Calculated properties

Task: estimate the r2SCAN meta-GGA result for lithium nickel silicide (LiNi₃Si) (Cmcm).
Answer: nearest-neighbour Ni–Si distance 2.32 Å and nearest-neighbour Li–Ni distance 2.33 Å

Task: estimate the r2SCAN meta-GGA result for KVO2(SeO4)·3H2O (P21).
Answer: n(K 3p) per atom summed over filled states 6.0, centroid of the occupied K 3p PDOS (E_VBM = 0) -10.46 eV, n(V 3d) per atom summed over filled states 2.9, centroid of the occupied V 3d PDOS (E_VBM = 0) -2.62 eV, n(H 1s) per atom summed over filled states 0.4 and centroid of the occupied H 1s PDOS (E_VBM = 0) -6.31 eV

Task: estimate the r2SCAN meta-GGA result for CaRuIr2Ga4 (R-3m).
Answer: ε2^inter(0.5 eV) 13, ε2^inter(0.75 eV) 18, ε2^inter(1 eV) 32, ε2^inter(1.25 eV) 19, ε2^inter(1.5 eV) 22 and ε2^inter(2 eV) 19

Q: What does r2SCAN meta-GGA give for C15b Cu₅Zr?
A: The R at λ = 450 nm is 56 %, the R at λ = 550 nm is 60 %, the R at λ = 633 nm is 61 % and the R at λ = 650 nm is 60 %.

Task: estimate the r2SCAN meta-GGA result for Zr4GaC2P (P-6m2).
Answer: Zr 4d partial density of states at the Fermi level per eV per Zr atom 0.54, Ga 4s partial density of states at the Fermi level per eV per Ga atom 0.019, Ga 4p partial density of states at the Fermi level per eV per Ga atom 0.22, C 2p partial density of states at the Fermi level per eV per C atom 0.060 and P 3p partial density of states at the Fermi level per eV per P atom 0.13

Task: estimate the r2SCAN meta-GGA result for yttrium rhodium phosphide (Y₂Rh₆P) (Fm3̄m).
Answer: zz component of the Y electric-field-gradient tensor in its principal axis system 0.00 ×10²¹ V/m², zz component of the Rh electric-field-gradient tensor in its principal axis system -1.59 ×10²¹ V/m², ηQ(Rh) 0.00 and zz component of the P electric-field-gradient tensor in its principal axis system 0.00 ×10²¹ V/m²

Q: What does r2SCAN meta-GGA give for Ta2MnCoIr2Zn2 (P-4m2)?
A: The R at λ = 450 nm is 49 %, the R at λ = 550 nm is 48 %, the R at λ = 633 nm is 47 % and the R at λ = 650 nm is 47 %.

Q: What does r2SCAN meta-GGA give for the La-Mg-Ru compound La₄MgRu (F4̄3m)?
A: The small-sphere absorption in water over the 400–700 nm range is 16 μm²/μm³ and the small-sphere absorption in water over the 700–1350 nm range is 4.0 μm²/μm³.

Task: estimate the r2SCAN meta-GGA result for the Sc-Pt-Zn compound ScPt₂Zn (I4/mmm).
Answer: bulk modulus B0 174 GPa

Q: What does r2SCAN shifted to the HSE06 gap+SOC give for Na3H2At (I4/mmm)?
A: The direct absorption edge (α = 1 μm⁻¹) is 4.07 eV, the calculated absorption threshold measured from the band-gap energy is 0.31 eV, the direct absorption edge (α = 10 μm⁻¹) is 4.20 eV, the direct contribution to the absorption coefficient at 589 nm is 0.00 per μm and the ideal solar conversion efficiency of a 0.5 micron thick PV cell without phonon-assisted absorption is 0.0 %.

Task: estimate the r2SCAN meta-GGA result for the Th-Sc-Al compound Th₂ScAl₃ (P6₃/mmc).
Answer: average interband ε₂ between 800 and 2500 nm 60

Q: What does r2SCAN meta-GGA give for strontium protactinium oxide (Sr₃PaO₆) (R3̄)?
A: The mean Bader basin volume V_Bader of Sr is 18.0 Å^3, the mean Bader basin volume V_Bader of Pa is 15.8 Å^3 and the mean Bader basin volume V_Bader of O is 18.2 Å^3.

Q: What does r2SCAN meta-GGA give for the Zr-Ni-Al compound Zr₂NiAl₈ (P4/mmm)?
A: The Zr 4d partial density of states at the Fermi level per eV per Zr atom is 0.74, the Ni 3d partial density of states at the Fermi level per eV per Ni atom is 0.30 and the Al 3p partial density of states at the Fermi level per eV per Al atom is 0.21.

Q: What does r2SCAN meta-GGA give for indium tin fluoride (InSnF₆) (Fm3̄m)?
A: The zz component of the In electric-field-gradient tensor in its principal axis system is 0.00 ×10²¹ V/m², the zz component of the Sn electric-field-gradient tensor in its principal axis system is 0.00 ×10²¹ V/m², the zz component of the F electric-field-gradient tensor in its principal axis system is 15.6 ×10²¹ V/m² and the ηQ(F) is 0.00.

Q: What does r2SCAN meta-GGA give for RbFeOsP2 (I-4m2)?
A: The n(P 3p) per atom summed over filled states is 3.8 and the centre of gravity of the occupied P 3p states with respect to the Fermi energy is -3.88 eV.

Q: What does r2SCAN meta-GGA give for the Cu-Au compound Cu₂Au₇ (P6̄2m)?
A: The unscreened Drude plasma energy is 7.26 eV, the minimum unscreened plasma energy over polarizations is 6.71 eV, the plasmonic quality factor −ε1/ε2 at 633 nm is 1.1, the percentage of solar radiation absorbed by an opaque slab is 23 %, the visible transmittance T_vis at a film thickness of 10 nm is 40 % and the hyperbolic spectral bandwidth Δ(ħω) is 0.00 eV.